Computed values

When Mg2ZnO3 (space group C2/m) (-2% biaxial strain in the (010) plane) is calculated with GGA-PBEsol, the hole conductivity effective mass (directional harmonic mean) is 1.317 mₑ, the strain energy is 9.185 meV atom⁻¹ and the average in-plane stress (tensile positive) is -7.671 GPa.

We ran GGA-PBE on ordered Hf₀.₇₅Zr₀.₂₅O₂ (space group P4̄2m) (biaxially strained by +1% in the (001) plane) and found that its conduction-band effective mass is 0.91 mₑ.

In the lab, C (diamond, Fd-3m) shows a smallest direct gap of 7.2 eV (298 K). We ran PBE0@PBE on ST12 carbon and found that its calculated minimum direct energy gap is 7.638 eV.

We ran r2SCAN+D3(BJ) on AlPSe4 (space group I222) and found that its conduction-band effective mass is 0.73 mₑ.

We ran GGA-PBE on AgCu₂In (space group F4̄3m) and found that its mean density of states in a window of roughly ±0.2 eV centred on EF is 0.267 states/eV per atom and its average band velocity magnitude at EF is 12.86 10⁵ m/s.

We ran GGA-PBEsol on a sheet of GeSb2SeTe3 and found that its calculated band gap is 0.66 eV.

When ZrSi₂O₆ (space group C222) is calculated with GGA-PBE (remark: doubtful), the hole conductivity effective mass (directional harmonic mean) is 1.984 mₑ.

When zinc-blende gallium nitride (space group F4̄3m) (+2.25% axial strain in the [111] direction) is calculated with GGA-PBE, the strain energy is 6.089 meV atom⁻¹ and the uniaxial stress (tension positive) is 7.448 GPa.

We ran PET-OMAD-S (machine-learned potential) on CsBiF₄ (space group R3̄m) (sheared by +0.75% between the [0001] and [11̄00] axes) and found that its strain energy is 0.062 meV atom⁻¹ and its shearing stress (τ) is 0.136 GPa.

We ran DFT-LDA on TaSiCSn (space group Pmm2) and found that its average band velocity magnitude at EF is 3.787 10⁵ m/s.

We ran GGA-PBEsol on CuZn3Sn2 (space group Pmm2) (+1.5% biaxial strain in the (100) plane, other dimensions held) (remark: doubtful) and found that its strain energy is 3.506 meV atom⁻¹.

We ran PET-OMAD-S (machine-learned potential) on Ge₃STe₂ (space group I4/mmm) and found that its c44 is 19.38 GPa, its Poisson's ratio νH in the Hill approximation is 0.241, its longitudinal wave speed cL in a polycrystal is 4.102 km s⁻¹, its shear sound speed (polycrystalline) is 2.396 km s⁻¹ and its Debye characteristic temperature from elastic data is 275.9 K.